Calculations on the (001) facet of thallous triiodide (Pnma) (9.6 Å film) with optPBE-vdW yield a computed bandgap of 1.89 eV. With HSEsol, we obtain for the (100) facet of uranium disilicide (I41/amd) (3.8 Å film) a computed bandgap of 0.00 eV.